Computed values

According to RPBE, F diffusion along the Σ11 (332)[1-10] symmetric tilt grain boundary in bcc W (remark: the same calculation in r2SCAN missed its lab check) has an interstitial F migration energy along [1-10] of 2.39 eV and an interstitial F migration energy along [11-3] of 0.93 eV.
At the DFT-PBEsol level, F diffusion along the Cu(111)/N-terminated WC-type TaN(0001) coincidence interface (4:3 lattice match, 30° rotation, strains of -0.6% and -0.6% in TaN) (remark: the same calculation in r2SCAN missed its lab check; an idealized interface; some host atoms leave their sites in the lowest form) shows an interstitial F migration energy along [-101] of 0.18 eV and an interstitial F migration energy along [1-21] of 0.18 eV.
At the RPBE level, F diffusion along the coincidence interface of Ru(0001) with Si-terminated 3C-SiC(111) (4:3 lattice match, 30° rotation, strains of 1.4% and 1.4% in SiC) (remark: the same calculation in r2SCAN missed its lab check; an idealized interface) shows an interstitial F migration energy along [2-1-10] of 0.80 eV and an interstitial F migration energy along [01-10] of 0.80 eV.